With LAK on r2SCAN geometries, we obtain for a Zn atom (bonded to 5 O; 3.56 Å from the defect) at interstitial H (charge -1; as a hydroxyl; nearest metals Zn at 2.5 Å, Zn at 2.5 Å, Ga at 2.7 Å, In at 2.9 Å and Ga at 3.0 Å) in amorphous form of InGaZnO<sub>4</sub> (remark: such values missed their lab check; a learned potential made the glass; it may ionize in a larger cell; metals trap two of the electrons, and in HSE06 such forms are almost never as stable as charge +1) a ⁶⁷Zn NQCC (C_Q) of -13.2 MHz.